Simulation summary

According to r²SCAN+rVV10, Ba2GaLaSe5 (space group P-1, no. 2) has an elastic modulus c45 of -1.3 GPa, an elastic modulus c46 of -0.5 GPa and an elastic modulus c56 of 0.2 GPa.
At the r2SCAN level, CuMgSrZn2 (space group Imm2, no. 44) shows an elastic modulus c44 of 30.4 GPa, an elastic modulus c55 of 27.3 GPa and an elastic modulus c66 of 24.5 GPa.
According to r2SCAN, AgAlCa (space group Pnma, no. 62) has an elastic modulus c44 of 49.8 GPa, an elastic modulus c55 of 21.1 GPa and an elastic modulus c66 of 26.3 GPa.
According to r²SCAN+rVV10, ordered GeSe1.5S0.5 (space group Cm, no. 8) (remark: elastically unstable) has an elastic modulus c46 of 1.6 GPa.
At the r2SCAN level, Ag7Al3Ca2 (space group P2/m, no. 10) shows an elastic modulus c44 of 32.4 GPa, an elastic modulus c55 of 32.1 GPa, an elastic modulus c66 of 34.9 GPa, an elastic modulus c15 of -1.5 GPa, an elastic modulus c25 of 0.0 GPa and an elastic modulus c35 of 4.7 GPa.
According to r²SCAN+U+rVV10, CoMn2O6 (space group C2/m) has an elastic modulus c46 of 53.9 GPa.
At the r²SCAN+rVV10 level, CaP2Sn2 (space group P6_3/mmc, no. 194) (remark: elastically unstable) shows an elastic modulus c11 of 86.8 GPa, an elastic modulus c12 of 19.6 GPa, an elastic modulus c13 of 7.3 GPa, an elastic modulus c33 of 24.4 GPa and an elastic modulus c44 of -7.6 GPa.
According to r2SCAN, CaCu4Y (space group Immm, no. 71) has an elastic modulus c44 of 21.8 GPa, an elastic modulus c55 of 21.1 GPa and an elastic modulus c66 of 16.4 GPa.
At the r2SCAN level, Ta3W (space group Cm, no. 8) shows an elastic modulus c11 of 317 GPa, an elastic modulus c12 of 183 GPa, an elastic modulus c13 of 177 GPa, an elastic modulus c22 of 315 GPa, an elastic modulus c23 of 183 GPa and an elastic modulus c33 of 321 GPa.
According to r2SCAN, Cu2RhZn4 (space group Cmmm, no. 65) has an elastic modulus c11 of 148 GPa, an elastic modulus c12 of 121 GPa, an elastic modulus c13 of 111 GPa, an elastic modulus c22 of 212 GPa, an elastic modulus c23 of 74.0 GPa and an elastic modulus c33 of 177 GPa.
According to r²SCAN+U, BiMnO3 (space group Pnma) has an elastic modulus c44 of 48.1 GPa, an elastic modulus c55 of 57.8 GPa and an elastic modulus c66 of 98.3 GPa.
According to r2SCAN, Rh2Ti3Zn (space group P4/mmm, no. 123) (remark: elastically unstable) has an elastic modulus c11 of 174 GPa, an elastic modulus c12 of 192 GPa, an elastic modulus c13 of 152 GPa, an elastic modulus c33 of 198 GPa, an elastic modulus c44 of 64.3 GPa and an elastic modulus c66 of 72.2 GPa.
At the r2SCAN level, Ga2Mg4Sr (space group Cmmm, no. 65) shows an elastic modulus c11 of 79.6 GPa, an elastic modulus c12 of 31.1 GPa, an elastic modulus c13 of 16.8 GPa, an elastic modulus c22 of 65.1 GPa, an elastic modulus c23 of 31.8 GPa and an elastic modulus c33 of 78.9 GPa.
At the r2SCAN level, Ag2Cr2GeS6 (space group C2/m, no. 12) shows an elastic modulus c44 of 0.9 GPa, an elastic modulus c55 of 5.5 GPa, an elastic modulus c66 of 46.0 GPa, an elastic modulus c15 of 5.6 GPa, an elastic modulus c25 of 4.4 GPa and an elastic modulus c35 of 25.9 GPa.
According to r²SCAN+U, ordered Mg0.5Zn0.5V2O5 (space group Amm2, no. 38) has an elastic modulus c11 of 173 GPa, an elastic modulus c12 of 112 GPa, an elastic modulus c13 of 59.2 GPa, an elastic modulus c22 of 192 GPa, an elastic modulus c23 of 81.7 GPa and an elastic modulus c33 of 166 GPa.
At the r²SCAN+rVV10 level, C3H18ClLaNO13P3 (space group Cc, no. 9) shows an elastic modulus c46 of 4.6 GPa.